Calculated properties

We ran PBEsol on Ti₄Mn₃Fe (space group I4/mmm, No. 139) (-1.6% [001] uniaxial strain) and found that its calculated E_g is 0.0 eV.
When ReWS3Se (space group P3m1) is calculated with optB86b-vdW, the calculated E_g is 0.0 eV.
When Sr2ScAuO6 (space group Fm-3m) (at 6 GPa) is calculated with SevenNet-l3i5 (machine-learned potential), the volume is 13 Å³ per atom.
When AgCu (space group P4/mmm, No. 123) (+2% [100] uniaxial strain) is calculated with BEEF-vdW, the calculated E_g is 0.0 eV.
When Rh7Tl (space group Fm-3m) is calculated with PET-OMat-S (machine-learned potential), the lowest optical-branch frequency at the BZ center (negative for an imaginary mode) is 75.64 1/cm.
When AlV3C2N2 (space group P-6m2) is calculated with PET-OMat-S (machine-learned potential) (remark: without LO-TO splitting), the maximum zone-center phonon frequency (no LO-TO splitting) is 724 1/cm.
When Mn₄CoPtNi₄ (space group P4/m, No. 83) is calculated with PBEsol (remark: not the ground state), the calculated density is 10.10 g/cm³, the average nearest-neighbor distance ⟨d_NN⟩ is 2.446 Å, the a-axis lattice constant is 5.740 Å, the c lattice constant is 3.535 Å and the average Co-site bond length (8 nearest neighbors) is 2.465 Å.
When Ga₄Al₂AsSb₅ (space group C2, No. 5) is calculated with r2SCAN, the formation energy is -0.3 eV/atom.
We ran PBEsol on SrMg₂Te₃ (space group P-3m1, No. 164) and found that its formation energy is -1.1 eV/atom.
When TeO2 (space group P-421m) is calculated with r²SCAN+D3(BJ), the calculated density is 5.225 g/cm³, the average nearest-neighbor distance ⟨d_NN⟩ is 1.885 Å, the a-axis lattice constant is 4.829 Å and the average Te-site bond length (2 nearest neighbors) is 1.885 Å. In the lab, TeO2 (paratellurite, P41212) shows a density of 6 g/cm³ (293 K).
When Al₅Ga₂P₆As (space group R3m, No. 160) (pressurized to 2 GPa) is calculated with HSE06, the calculated E_g (direct) is 2.860 eV.
We ran PBEsol on FeIr₂Zn (space group P4/mmm, No. 123) ((001)-plane biaxial strain: +1%) (remark: doubtful) and found that its magnetocrystalline anisotropy energy (positive for an easy axis) is -0.125 meV/atom and its MCA energy density (+ easy axis, − easy plane) is -1.519 MJ/m³.
When B₂AsBi (space group R3m, No. 160) (+1% [11-20] uniaxial strain) is calculated with r2SCAN, the volume is 17 Å³ per atom.
When CuAsN₂ (space group Fdd2, No. 43) (ordered I-4 structure) is calculated with HSE06, the onset energy of strong light absorption (abs. coeff. 10/μm) is 2.847 eV, the spectral reflectance at 589 nm is 24.31 %, the index of refraction n for 589 nm light is 2.906, the k at 589 nm is 0.319, the index of refraction n for 193 nm light is 2.123 and the k at 193 nm is 1.041.
We ran PET-OMat-S (machine-learned potential) on Mn₄Fe₂AlGa (space group Pmmm, No. 47) and found that its volume is 12 Å³ per atom.
When CoPt₃Pd₄ (space group C2/m, No. 12) is calculated with PBEsol, the volume is 14 Å³ per atom.